Formula & Space group & Theory & Computed direct gap Eg,dir [eV] \\
\hline
NaZnAsO4 & I-4 & PBEsol & 3.252 \\
Ba2CaB2Se4S2 & P-1, #2 & DD-RSH-CAM & 3.267 \\